Relaxed structures from a DFT study of InMe3 adsorbed on graphite(0001)

They can include metastable forms and reference structures, such as a clean host or a free molecule. Learned potentials proposed many of the starting structures, and made any amorphous part.

A slab (C153H9In), relaxed in r2SCAN+rVV10 with the first 100 atoms held:
163
Lattice="12.2736 0 0 -6.1368 10.6293 0 0 0 28" pbc="T T F"
C 0 0 5
C 2.455 0 5
C 4.909 0 5
C 7.364 0 5
C 9.819 0 5
C 0 1.417 5
C 2.455 1.417 5
C 4.909 1.417 5
C 7.364 1.417 5
C 9.819 1.417 5
C -1.227 2.126 5
C 1.227 2.126 5
C 3.682 2.126 5
C 6.137 2.126 5
C 8.591 2.126 5
C -1.227 3.543 5
C 1.227 3.543 5
C 3.682 3.543 5
C 6.137 3.543 5
C 8.591 3.543 5
C -2.455 4.252 5
C 0 4.252 5
C 2.455 4.252 5
C 4.909 4.252 5
C 7.364 4.252 5
C -2.455 5.669 5
C 0 5.669 5
C 2.455 5.669 5
C 4.909 5.669 5
C 7.364 5.669 5
C -3.682 6.378 5
C -1.227 6.378 5
C 1.227 6.378 5
C 3.682 6.378 5
C 6.137 6.378 5
C -3.682 7.795 5
C -1.227 7.795 5
C 1.227 7.795 5
C 3.682 7.795 5
C 6.137 7.795 5
C -4.909 8.503 5
C -2.455 8.503 5
C 0 8.503 5
C 2.455 8.503 5
C 4.909 8.503 5
C -4.909 9.921 5
C -2.455 9.921 5
C 0 9.921 5
C 2.455 9.921 5
C 4.909 9.921 5
C 0 0 8.342
C 2.455 0 8.342
C 4.909 0 8.342
C 7.364 0 8.342
C 9.819 0 8.342
C 1.227 0.709 8.342
C 3.682 0.709 8.342
C 6.137 0.709 8.342
C 8.591 0.709 8.342
C 11.046 0.709 8.342
C -1.227 2.126 8.342
C 1.227 2.126 8.342
C 3.682 2.126 8.342
C 6.137 2.126 8.342
C 8.591 2.126 8.342
C 0 2.834 8.342
C 2.455 2.834 8.342
C 4.909 2.834 8.342
C 7.364 2.834 8.342
C 9.819 2.834 8.342
C -2.455 4.252 8.342
C 0 4.252 8.342
C 2.455 4.252 8.342
C 4.909 4.252 8.342
C 7.364 4.252 8.342
C -1.227 4.96 8.342
C 1.227 4.96 8.342
C 3.682 4.96 8.342
C 6.137 4.96 8.342
C 8.591 4.96 8.342
C -3.682 6.378 8.342
C -1.227 6.378 8.342
C 1.227 6.378 8.342
C 3.682 6.378 8.342
C 6.137 6.378 8.342
C -2.455 7.086 8.342
C 0 7.086 8.342
C 2.455 7.086 8.342
C 4.909 7.086 8.342
C 7.364 7.086 8.342
C -4.909 8.503 8.342
C -2.455 8.503 8.342
C 0 8.503 8.342
C 2.455 8.503 8.342
C 4.909 8.503 8.342
C -3.682 9.212 8.342
C -1.227 9.212 8.342
C 1.227 9.212 8.342
C 3.682 9.212 8.342
C 6.137 9.212 8.342
C 0.05 1.386 11.703
C 2.504 1.386 11.71
C 4.959 1.387 11.704
C 7.413 1.387 11.687
C 9.869 1.387 11.697
C -1.177 2.095 11.704
C 1.277 2.095 11.709
C 3.732 2.095 11.71
C 6.187 2.095 11.697
C 8.641 2.095 11.694
C -1.177 3.512 11.708
C 1.277 3.512 11.71
C 3.732 3.512 11.71
C 6.186 3.512 11.705
C 8.641 3.512 11.704
C -2.405 4.221 11.709
C 0.05 4.221 11.708
C 2.504 4.221 11.709
C 4.959 4.221 11.709
C 7.414 4.221 11.707
C -2.405 5.638 11.711
C 0.05 5.638 11.704
C 2.504 5.638 11.703
C 4.959 5.638 11.708
C 7.414 5.638 11.71
C -3.633 6.347 11.711
C -1.178 6.346 11.707
C 1.277 6.346 11.695
C 3.732 6.346 11.703
C 6.186 6.347 11.708
C -3.632 7.764 11.71
C -1.178 7.764 11.704
C 1.276 7.763 11.686
C 3.732 7.763 11.695
C 6.187 7.764 11.703
C -4.86 8.473 11.706
C -2.405 8.473 11.708
C 0.05 8.472 11.693
C 2.504 8.47 11.69
C 4.959 8.473 11.692
C -4.86 9.89 11.704
C -2.405 9.89 11.708
C 0.049 9.89 11.696
C 2.504 9.89 11.695
C 4.96 9.89 11.686
C -6.087 10.598 11.695
C -3.632 10.598 11.709
C -1.178 10.599 11.704
C 1.275 10.6 11.69
C 3.734 10.599 11.69
H 11.193 0.303 14.531
H 6.487 0.885 14.528
H 2.197 7.138 14.53
H 7.952 1.89 14.586
H 0.595 7.906 14.57
H 5.2 9.161 14.576
In 2.535 9.86 14.881
C 7.451 1.024 15.019
C 1.591 7.906 15.014
C 4.698 10.023 15.016
H 7.264 1.235 16.075
H 1.49 7.641 16.069
H 4.976 10.073 16.072

A slab (C153H9In), relaxed in r2SCAN+rVV10 with the first 100 atoms held:
163
Lattice="12.2736 0 0 -6.1368 10.6293 0 0 0 28" pbc="T T F"
C 0 0 5
C 2.455 0 5
C 4.909 0 5
C 7.364 0 5
C 9.819 0 5
C 0 1.417 5
C 2.455 1.417 5
C 4.909 1.417 5
C 7.364 1.417 5
C 9.819 1.417 5
C -1.227 2.126 5
C 1.227 2.126 5
C 3.682 2.126 5
C 6.137 2.126 5
C 8.591 2.126 5
C -1.227 3.543 5
C 1.227 3.543 5
C 3.682 3.543 5
C 6.137 3.543 5
C 8.591 3.543 5
C -2.455 4.252 5
C 0 4.252 5
C 2.455 4.252 5
C 4.909 4.252 5
C 7.364 4.252 5
C -2.455 5.669 5
C 0 5.669 5
C 2.455 5.669 5
C 4.909 5.669 5
C 7.364 5.669 5
C -3.682 6.378 5
C -1.227 6.378 5
C 1.227 6.378 5
C 3.682 6.378 5
C 6.137 6.378 5
C -3.682 7.795 5
C -1.227 7.795 5
C 1.227 7.795 5
C 3.682 7.795 5
C 6.137 7.795 5
C -4.909 8.503 5
C -2.455 8.503 5
C 0 8.503 5
C 2.455 8.503 5
C 4.909 8.503 5
C -4.909 9.921 5
C -2.455 9.921 5
C 0 9.921 5
C 2.455 9.921 5
C 4.909 9.921 5
C 0 0 8.342
C 2.455 0 8.342
C 4.909 0 8.342
C 7.364 0 8.342
C 9.819 0 8.342
C 1.227 0.709 8.342
C 3.682 0.709 8.342
C 6.137 0.709 8.342
C 8.591 0.709 8.342
C 11.046 0.709 8.342
C -1.227 2.126 8.342
C 1.227 2.126 8.342
C 3.682 2.126 8.342
C 6.137 2.126 8.342
C 8.591 2.126 8.342
C 0 2.834 8.342
C 2.455 2.834 8.342
C 4.909 2.834 8.342
C 7.364 2.834 8.342
C 9.819 2.834 8.342
C -2.455 4.252 8.342
C 0 4.252 8.342
C 2.455 4.252 8.342
C 4.909 4.252 8.342
C 7.364 4.252 8.342
C -1.227 4.96 8.342
C 1.227 4.96 8.342
C 3.682 4.96 8.342
C 6.137 4.96 8.342
C 8.591 4.96 8.342
C -3.682 6.378 8.342
C -1.227 6.378 8.342
C 1.227 6.378 8.342
C 3.682 6.378 8.342
C 6.137 6.378 8.342
C -2.455 7.086 8.342
C 0 7.086 8.342
C 2.455 7.086 8.342
C 4.909 7.086 8.342
C 7.364 7.086 8.342
C -4.909 8.503 8.342
C -2.455 8.503 8.342
C 0 8.503 8.342
C 2.455 8.503 8.342
C 4.909 8.503 8.342
C -3.682 9.212 8.342
C -1.227 9.212 8.342
C 1.227 9.212 8.342
C 3.682 9.212 8.342
C 6.137 9.212 8.342
C 0.073 0.023 11.703
C 2.529 0.023 11.694
C 4.983 0.023 11.708
C 7.437 0.023 11.707
C 9.891 0.023 11.691
C 0.073 1.442 11.697
C 2.528 1.44 11.692
C 4.983 1.44 11.708
C 7.438 1.44 11.707
C 9.892 1.44 11.688
C -1.155 2.149 11.691
C 1.302 2.149 11.694
C 3.755 2.148 11.703
C 6.21 2.148 11.71
C 8.665 2.148 11.7
C -1.154 3.566 11.702
C 1.301 3.566 11.703
C 3.755 3.565 11.708
C 6.21 3.566 11.711
C 8.665 3.566 11.707
C -2.382 4.274 11.707
C 0.073 4.274 11.707
C 2.528 4.274 11.708
C 4.983 4.274 11.711
C 7.438 4.274 11.71
C -2.382 5.691 11.711
C 0.073 5.691 11.713
C 2.528 5.691 11.711
C 4.983 5.692 11.707
C 7.437 5.692 11.708
C -3.609 6.4 11.708
C -1.154 6.4 11.713
C 1.301 6.4 11.713
C 3.755 6.4 11.707
C 6.21 6.4 11.702
C -3.609 7.817 11.704
C -1.154 7.817 11.713
C 1.301 7.817 11.712
C 3.755 7.817 11.701
C 6.21 7.817 11.691
C -4.836 8.525 11.694
C -2.381 8.526 11.708
C 0.073 8.526 11.713
C 2.528 8.526 11.706
C 4.983 8.525 11.692
C -4.834 9.942 11.698
C -2.381 9.943 11.703
C 0.073 9.943 11.711
C 2.528 9.943 11.701
C 4.981 9.942 11.696
H 2.707 0.528 14.574
H 9.572 0.605 14.558
H 1.841 2.081 14.577
H 10.481 2.133 14.555
H 6.98 8.039 14.57
H 5.202 8.066 14.567
In -0.006 0.033 14.861
C 1.888 1.089 15.027
C 10.404 1.145 15.011
C 6.097 8.494 15.02
H 2.111 1.212 16.09
H 10.18 1.281 16.072
H 6.092 8.237 16.083

A slab (C153H9In), relaxed in r2SCAN+rVV10 with the first 100 atoms held:
163
Lattice="12.2736 0 0 -6.1368 10.6293 0 0 0 28" pbc="T T F"
C 0 0 5
C 2.455 0 5
C 4.909 0 5
C 7.364 0 5
C 9.819 0 5
C 0 1.417 5
C 2.455 1.417 5
C 4.909 1.417 5
C 7.364 1.417 5
C 9.819 1.417 5
C -1.227 2.126 5
C 1.227 2.126 5
C 3.682 2.126 5
C 6.137 2.126 5
C 8.591 2.126 5
C -1.227 3.543 5
C 1.227 3.543 5
C 3.682 3.543 5
C 6.137 3.543 5
C 8.591 3.543 5
C -2.455 4.252 5
C 0 4.252 5
C 2.455 4.252 5
C 4.909 4.252 5
C 7.364 4.252 5
C -2.455 5.669 5
C 0 5.669 5
C 2.455 5.669 5
C 4.909 5.669 5
C 7.364 5.669 5
C -3.682 6.378 5
C -1.227 6.378 5
C 1.227 6.378 5
C 3.682 6.378 5
C 6.137 6.378 5
C -3.682 7.795 5
C -1.227 7.795 5
C 1.227 7.795 5
C 3.682 7.795 5
C 6.137 7.795 5
C -4.909 8.503 5
C -2.455 8.503 5
C 0 8.503 5
C 2.455 8.503 5
C 4.909 8.503 5
C -4.909 9.921 5
C -2.455 9.921 5
C 0 9.921 5
C 2.455 9.921 5
C 4.909 9.921 5
C 0 0 8.342
C 2.455 0 8.342
C 4.909 0 8.342
C 7.364 0 8.342
C 9.819 0 8.342
C 1.227 0.709 8.342
C 3.682 0.709 8.342
C 6.137 0.709 8.342
C 8.591 0.709 8.342
C 11.046 0.709 8.342
C -1.227 2.126 8.342
C 1.227 2.126 8.342
C 3.682 2.126 8.342
C 6.137 2.126 8.342
C 8.591 2.126 8.342
C 0 2.834 8.342
C 2.455 2.834 8.342
C 4.909 2.834 8.342
C 7.364 2.834 8.342
C 9.819 2.834 8.342
C -2.455 4.252 8.342
C 0 4.252 8.342
C 2.455 4.252 8.342
C 4.909 4.252 8.342
C 7.364 4.252 8.342
C -1.227 4.96 8.342
C 1.227 4.96 8.342
C 3.682 4.96 8.342
C 6.137 4.96 8.342
C 8.591 4.96 8.342
C -3.682 6.378 8.342
C -1.227 6.378 8.342
C 1.227 6.378 8.342
C 3.682 6.378 8.342
C 6.137 6.378 8.342
C -2.455 7.086 8.342
C 0 7.086 8.342
C 2.455 7.086 8.342
C 4.909 7.086 8.342
C 7.364 7.086 8.342
C -4.909 8.503 8.342
C -2.455 8.503 8.342
C 0 8.503 8.342
C 2.455 8.503 8.342
C 4.909 8.503 8.342
C -3.682 9.212 8.342
C -1.227 9.212 8.342
C 1.227 9.212 8.342
C 3.682 9.212 8.342
C 6.137 9.212 8.342
C 0.111 1.34 11.709
C 2.565 1.34 11.691
C 5.021 1.34 11.701
C 7.476 1.34 11.701
C 9.93 1.34 11.713
C -1.116 2.049 11.714
C 1.338 2.048 11.701
C 3.791 2.049 11.696
C 6.25 2.05 11.695
C 8.703 2.049 11.709
C -1.116 3.466 11.715
C 1.338 3.466 11.709
C 3.793 3.466 11.702
C 6.249 3.467 11.693
C 8.703 3.466 11.709
C -2.344 4.174 11.714
C 0.111 4.174 11.714
C 2.565 4.175 11.709
C 5.021 4.174 11.7
C 7.475 4.175 11.702
C -2.344 5.592 11.715
C 0.111 5.592 11.715
C 2.566 5.592 11.714
C 5.021 5.591 11.71
C 7.475 5.591 11.71
C -3.571 6.3 11.714
C -1.116 6.3 11.714
C 1.338 6.3 11.714
C 3.793 6.3 11.714
C 6.248 6.3 11.713
C -3.571 7.717 11.713
C -1.116 7.717 11.707
C 1.338 7.717 11.709
C 3.793 7.717 11.716
C 6.248 7.717 11.716
C -4.798 8.426 11.714
C -2.344 8.425 11.708
C 0.111 8.426 11.7
C 2.566 8.426 11.712
C 5.021 8.426 11.717
C -4.798 9.843 11.709
C -2.344 9.843 11.7
C 0.112 9.842 11.691
C 2.566 9.843 11.709
C 5.021 9.843 11.716
C -1.116 10.549 11.695
C -6.026 10.552 11.712
C -3.571 10.552 11.698
C 1.338 10.552 11.698
C 3.793 10.552 11.714
H 2.524 2.423 14.533
H 7.246 2.897 14.529
H -0.835 9.199 14.52
H 2.345 0.654 14.575
H 5.804 3.936 14.582
H 0.785 9.928 14.586
In 5.023 1.295 14.885
C 2.863 1.506 15.017
C 6.285 3.06 15.019
C -0.217 9.948 15.017
H 2.585 1.56 16.073
H 6.476 3.27 16.075
H -0.137 9.672 16.071
